Simulation summary

formula & space group & method & Debye characteristic temperature from elastic data [K] \\
\hline
Na2Mg2PSb & P4mm & BLYP & 263.8 \\